rearranged form of amorphous Al2O3 with F, one impact of a neutral 50 eV Ar atom, incident along the normal, aimed at a point 0.1 Å from the highest atom, which is F, on a line that passes 0.07 Å from F 1.3 Å above the top and 0.98 Å from Al at the top, slab at 0 K, depths below the host's highest atom, negative above it by r2SCAN molecular dynamics (remark: one trajectory, not a mean; a learned potential made the glass) -> instantaneous projectile kinetic energy (t = 38.6 fs) 2.76 eV, instantaneous projectile kinetic energy (t = 56.5 fs) 1.98 eV, instantaneous projectile kinetic energy (t = 107.3 fs) 1.14 eV, instantaneous projectile kinetic energy (t = 198 fs) 1.02 eV, instantaneous projectile kinetic energy (t = 278.7 fs) 1.15 eV, instantaneous projectile kinetic energy (t = 332.7 fs) 1.10 eV
4H-SiC (#186), point defect S_{Si}, 4H polytype, charge -1, spin 1/2, on the quasi-cubic site of Si, about Cs symmetry, nucleus: S with 3 C at 1.87 to 1.92 Å, part of the defect, 1.91 Å from the atom with the most spin by DD-PBE0 on HSE06 geometries (remark: the isotropic part lacks core polarization) -> isotropic ³³S hyperfine constant 683 MHz, ³³S anisotropic hf interaction constant b (A_parallel = a_iso + 2b) 9.38 MHz
wurtzite AlN (P63mc), Ge on Al's site next to interstitial N, charge -1, spin 1/2, about Cs symmetry, nucleus: N with 1 N at 1.47 Å, 1 Ge at 1.79 Å and 3 Al at 2.02 to 2.18 Å, part of the defect, 1.79 Å from the atom with the most spin by r2SCAN on HSE06 geometries (remark: this charge is never the stable one; in a test radical the isotropic part was over 25% off the all-electron value) -> isotropic ¹⁴N hfcc -5.27 MHz, dipolar hyperfine coupling T of ¹⁴N (A∥ = A_iso + 2T) 0.34 MHz
C on O's site with added H near the interface of amorphous SiO2 on amorphous InGaZnO4, 1.7 Å into the amorphous InGaZnO4 from interface 1 by HISS (remark: one site in one model; a metastable level in HSE06; includes a wider rearrangement of the stack; the same calculation in HSE06 missed its lab check) -> thermodynamic charge-state transition energy (+2/+1) measured from the valence band top of amorphous InGaZnO4 2.70 eV
the aqueous equilibrium [Ag(H2O)5]⁺ + C10H12N2O8⁴⁻ ⇌ [Ag(C10H12N2O8)(H2O)]³⁻ + 4 H2O, ligand, in any protonation state: ethylenediaminetetraacetate by PBE0-D3(BJ)/SMD//B3LYP-D4 with no outer waters (remark: the same calculation in ωB97M-V/SMD missed its lab check; the method's mean absolute error on like measurements is 10.0 log units; a structure keeps a stray imaginary mode) -> log stability constant (log₁₀ K) at 25 °C 21.8
gaseous SiEtF3, name: ethyltrifluorosilane by binary-encounter-Bethe (BEB) theory on G0W0 levels//ωB97X-D3(BJ) (remark: not checked against measurements) -> electron ionization (EI) cross-section peak energy 94 eV
InSe monolayer, free-standing, with one top-side Se point vacancy and one Cs atom by r2SCAN+rVV10 (remark: this method missed its lab check) -> binding energy at the most stable site, relative to the free atom (positive = bound) 2.71 eV, lowest-energy-site energy with respect to bulk cesium -1.93 eV, relative energy of the deepest site (zero: adatom on pristine sheet) -0.82 eV
ZnTe (F-43m) with Al replacing 1.56% of the Zn atoms (2.8×10²⁰ cm⁻³), periodic dopants (q = 0), undoped r2SCAN+rVV10 cell by r2SCAN (remark: the same calculation in HSE06 missed its lab check) -> relative shift in the optical (conductivity) effective mass caused by the spin–orbit interaction (undoped host, rigid-band model, matched electron concentration) 1 %
bare Ta(110), reaction H2O → OH* + H* (dissociative adsorption), 1.23 nm² cell by r2SCAN+rVV10 -> zero-point correction to Ea from the adsorbed state -0.14 eV, zero-point correction to ETS, with the separated reactants as the zero of energy -0.07 eV, zero-point energy correction to the adsorption energy before reaction 0.08 eV, change in zero-point energy from the separated reactants to the product -0.02 eV
o-Hf0.5Zr0.5O2(100) on a-Al2O3, Hf atom (bonded to 6 O at 2.01 to 2.22 Å; 2.2 Å from the defect's centre; 1.1 Å into the orthorhombic Hf0.5Zr0.5O2 from the interface) at an O vacancy (charge +2; at the interface) in a stack by PBEsol ΔSCF on HSE06 geometries (remark: atoms' shifts narrowly missed their lab check; one small model of the interface; the alloy is an ordered stand-in; the frozen core made Hf's shifts 21% too large in test molecules) -> ΔBE (Hf 4f, same atom, with defect minus without) 0.77 eV, Hf 4f initial-state shift referenced to the same atom without the defect 0.76 eV, final-state relaxation contribution to the Hf 4f BE shift vs. the same atom with no defect 0.01 eV
amorphous GaZnO_x (Ga/Zn = 1/1), Zn atom (bonded to 4 O at 1.96 to 1.99 Å), defect-free, melt-quenched sample 4 by r2SCAN (remark: such values missed their lab check; a learned potential made the glass) -> ⁶⁷Zn quadrupolar coupling constant C_Q -7.8 MHz, ηQ 0.87
Mg_3 supported on bare W2N(001) with the tetragonal β-Mo2N structure, minimum-energy configuration found, non-reacted with the surface by r2SCAN+rVV10 (remark: this method missed its lab check; the program warned about an electronic state; the slab's magnetism may be an artefact; the surface is metastable, as it has a lower form) -> binding energy per atom relative to isolated adatoms (positive = bound) 0.21 eV, energy required to detach a single atom from the cluster onto the bare surface as an isolated adatom 0.38 eV, energy per atom relative to the bulk metal -0.60 eV, E_bind per atom, free-atom reference (positive = stable) 2.42 eV